r2SCAN+rVV10 gives K2AgPbCl5 (Cmc21) a computed lowest direct bandgap of 3.18 eV and a computed SOC-corrected band gap of 2.59 eV.
r2SCAN+rVV10 predicts that K₉O₂Br₃F (P3̄m1, no. 164) has an O 2p projected DOS at the Fermi level (states/eV per O atom) of 0.025, a Br 4p projected DOS at the Fermi level (states/eV per Br atom) of 0.024 and a F 2p projected DOS at the Fermi level (states/eV per F atom) of 0.007.
DFT (r2SCAN) gives Sc3TiPd4 (I4/mmm) an enthalpy of formation of -0.78 eV/atom.
DFT (r2SCAN) gives Sc₃ZnGa₃Ge₂ (P6̄2m, no. 189) a Sc 3d projected DOS at the Fermi level (states/eV per Sc atom) of 0.80, a Zn 3d projected DOS at the Fermi level (states/eV per Zn atom) of 0.018, a Ga 4s projected DOS at the Fermi level (states/eV per Ga atom) of 0.033, a Ga 4p projected DOS at the Fermi level (states/eV per Ga atom) of 0.16, a Ge 4s projected DOS at the Fermi level (states/eV per Ge atom) of 0.010 and a Ge 4p projected DOS at the Fermi level (states/eV per Ge atom) of 0.16.
DFT (r2SCAN) predicts that Bi₂CuSbO₆ (P2₁/c, no. 14) has an electron effective mass at 5° from [101̄] of 0.61 m_e, an electron m* (∥ b) of 1.1 m_e and an electron effective mass at 24° from [101] of 1.2 m_e.
DFT (r2SCAN) gives BiAlRhO6 (P-31c) a net magnetic moment μ of 0.11 Bohr magnetons per atom.
DFT (r2SCAN) gives BaAg₈Zn₄ (I4/mmm, no. 139) an elastic constant C11 of 117 GPa, an elastic constant C12 of 54.7 GPa, an elastic constant C13 of 57.1 GPa, an elastic constant C33 of 130 GPa, an elastic constant C44 of 9.2 GPa and an elastic constant C66 of 19.5 GPa.
r2SCAN+rVV10 gives Ba5SiSb2 (Pnma) an electron m* (∥ b) of 0.71 m_e, an electron mass parallel to the a-axis of 0.88 m_e and an electron mass parallel to the c-axis of 0.99 m_e.
DFT (r2SCAN) gives MgGa₄ (I4/mmm, no. 139) an unscreened intraband plasma energy of 7.08 eV, a lowest principal unscreened plasma frequency of 4.98 eV, a ħω of the lowest plasmon of 13.67 eV, a localised surface plasmon Q factor (−ε_1/ε_2) for 633 nm light of 0.10, a solar absorptivity of the opaque material of 27 % and a daylight transmittance of a 10 nm film of 7 %.
DFT (r2SCAN) gives HfS (hafnium monosulfide) (I4₁md, no. 109) a density-of-states mass of conduction electrons of 1.7 m_e, a N_c at 300 K of 5.5e+19 cm⁻³, a splitting between the lowest and second-lowest conduction bands of 0.35 eV, a m_h* of 0.14 m_e, a DOS effective mass m*_DOS (holes) of 0.36 m_e and a N_V (300 K) of 5.5e+18 cm⁻³.
r2SCAN+rVV10 gives CuInZrTe₃ (Pnma, no. 62) a centre of gravity of the occupied Zr 4d states with respect to the Fermi energy of -3.08 eV, a Te 5s orbital occupancy per atom of 1.7, a centre of gravity of the occupied Te 5s states with respect to the Fermi energy of -11.72 eV, a Te 5p orbital occupancy per atom of 4.5 and a centre of gravity of the occupied Te 5p states with respect to the Fermi energy of -3.28 eV.
r2SCAN+rVV10 shifted to the HSE06 gap gives BaSrCa2Te4 (P2/m) a b-axis refractive index at 589 nm of 2.58, a refractive index at 589 nm for light polarized at 9° to a of 2.58 and a refractive index (589 nm, nearly ⊥ ab plane) of 2.60.
DFT (r2SCAN) predicts that CuTaF₆ (R3̄, no. 148) has an avg. Bader charge (Cu) of 0.97 e, an avg. Bader charge (Ta) of 3.23 e and an avg. Bader charge (F) of -0.70 e.
DFT (r2SCAN) gives Y₂Zn₅Ge (Cmcm, no. 63) an Y 4d projected DOS at the Fermi level (states/eV per Y atom) of 0.79, a Zn 3d projected DOS at the Fermi level (states/eV per Zn atom) of 0.009, a Ge 4s projected DOS at the Fermi level (states/eV per Ge atom) of 0.008 and a Ge 4p projected DOS at the Fermi level (states/eV per Ge atom) of 0.13.
DFT (r2SCAN) predicts that ZrAs₈O₁₈ (C2/c, no. 15) has an electron effective mass of 1.90 m_e.
r2SCAN+rVV10 shifted to the HSE06 gap predicts that ReTe2 (P-1) has a refractive index (589 nm, nearly ⊥ ab plane) of 3.77, a refractive index at 589 nm for light polarized at 52° to a of 4.89 and a refractive index at 589 nm in a direction 24° from the b axis of 5.14.
r2SCAN + spin-orbit coupling gives SrCaAg₂P₂ (P3̄m1, no. 164) a valence-band spin splitting of 0.00 meV, a valence-band spin-splitting coefficient α of 0.00 eV Å, a CB spin splitting of 0.00 meV and a spin-splitting strength α in the conduction band of 0.00 eV Å.
DFT (r2SCAN) gives GdMg₂MnH₈ (P3̄m1, no. 164) a net magnetic moment μ of 0.58 Bohr magnetons per atom.
DFT (r2SCAN) predicts that ScSe (scandium monoselenide) (P6₃/mmc, no. 194) has an avg. Bader charge (Sc) of 1.53 e and an avg. Bader charge (Se) of -1.53 e.
DFT (r2SCAN) gives YMn2GeN (Cmcm) an enthalpy of formation of -0.86 eV/atom.
DFT (r2SCAN) predicts that RuRh₅B₄ (C2/m, no. 12) (remark: metallic, and in good metals electrons carry most of the heat) has a ratio of bulk to shear moduli (K/G) of 2.50, a v_l of 6.37 km/s, a transverse wave speed c_T of 3.25 km/s, a mean acoustic wave velocity of 3.65 km/s, a T_Debye of 487 K and a κ_L,min of 1.4 W/mK.
DFT (r2SCAN) gives Ti₃NiPd₃As₄ (Pm, no. 6) a main component V_zz of the EFG tensor at Ni of 0.73 ×10²¹ V/m², a η of the EFG at Ni of 0.16, an unsigned quadrupole coupling constant (QCC) of Ni of 2.87 MHz and a highest NQR transition frequency for Ni of 1.44 MHz.
r2SCAN+rVV10 gives CsFeZrSe₃ (P2₁/m, no. 11) an avg. Bader charge (Cs) of 0.80 e, an avg. Bader charge (Fe) of 0.60 e, an avg. Bader charge (Zr) of 1.91 e and an avg. Bader charge (Se) of -1.10 e.
DFT (r2SCAN) predicts that Sc₃Rh₄Al (R3̄m, no. 166) has an interband ε_2 at 3 eV of 7.9 and an interband ε_2 at 5 eV of 16.
DFT (r2SCAN) predicts that B19 MoRh has a real relative permittivity (n² − k²) at 633 nm of 11 and an imaginary dielectric function ε_2(633 nm) of 36.
DFT (r2SCAN) gives GdRu2 (P63/mmc) a NN Ru–Ru separation of 2.58 Å and a shortest Gd–Ru bond length of 3.10 Å.
hybrid DFT (HSE06) gives Sm(OH)₂Br (P2₁/m, no. 11) (remark: 4f levels left out) a computed bandgap energy of 5.39 eV.
DFT (r2SCAN) predicts that Li2BiPuO6 (R-3) has a m_e* in the ab plane of 3.5 m_e and an electron mass parallel to the c-axis of 1.4 m_e.
r2SCAN+U gives CsGdCoO3 (Cmcm) a mean atomic volume of 18.6 Å³ per atom.
DFT (r2SCAN) predicts that Ti₂Ga₅ (P4/mbm, no. 127) has an enthalpy of formation of -0.41 eV/atom.
DFT (r2SCAN) predicts that SrMg₂Zn₂In₂ (R3̄m, no. 166) has a reflectance at 450 nm of 62 %, a reflectance at 550 nm of 62 %, a reflectance at 633 nm of 59 % and a reflectance at 650 nm of 58 %.
DFT (r2SCAN) gives SrRh₂Ga₅ (Immm, no. 71) a shortest Rh–Ga bond length of 2.37 Å and a shortest Sr–Ga bond length of 3.35 Å.